interstitial O near the interface of amorphous Al2O3 on amorphous InGaZn4O7, 2.3 Å into the amorphous Al2O3 from interface 2, bonded to 3 Al at charge 0, bonded to 3 Al at charge -2; DFT (r2SCAN) (remark: one site in one model; a metastable level in HSE06; the defect moves or rebonds away from this site; not converged with the cell's size; the same calculation in HSE06 missed its lab check); transition level above valence band of amorphous InGaZn4O7 (0/-1): 0.74 eV; transition level above valence band of amorphous InGaZn4O7 (-1/-2): 0.61 eV
O vacancy with added N near the amorphous HfO2/amorphous InGaZn4O7 interface, 0.6 Å deep in a-InGaZn4O7, measured from interface 1; DFT (r2SCAN) (remark: one site in one model; a metastable level in HSE06; the glass itself may hold the carrier; the same calculation in HSE06 missed its lab check); transition level above valence band of amorphous InGaZn4O7 (+1/0): 0.71 eV; transition level above valence band of amorphous InGaZn4O7 (0/-1): 0.90 eV